DFT results

Pd3Se2 in R32; r²SCAN+rVV10; incompressibility: 105 GPa
cesium lead fluoride in R3c, no. 161; r2SCAN meta-GGA; incompressibility: 33 GPa
Mg1 N2 Ta1 in R-3m, no. 166; r2SCAN meta-GGA; incompressibility: 236 GPa
P3 S4 Y8 in R-3m, no. 166; r2SCAN meta-GGA; incompressibility: 87 GPa
strontium yttrium tantalate in P21/c, no. 14; r²SCAN+rVV10; incompressibility: 154 GPa
silicon monoselenide in Cmc21, no. 36; r2SCAN meta-GGA; incompressibility: 22 GPa
In1 Pt2 Se3 in P-3m1, no. 164; r2SCAN meta-GGA; incompressibility: 52 GPa
RbCd4As3 in R-3m; r²SCAN+rVV10; incompressibility: 42 GPa